First-principles data

Q: What does PBEsol give for rhombohedral ordered Mg0.2Zn0.8Se0.4Te0.6 in R3m?
A: The cell volume per atom is 26.6 Å³/atom.